Computed values

Task: estimate the WC result for a 2D slab of PdS₆Ta₂.
Answer: density of states within about 0.2 eV of the Fermi level 0.159 states/eV per atom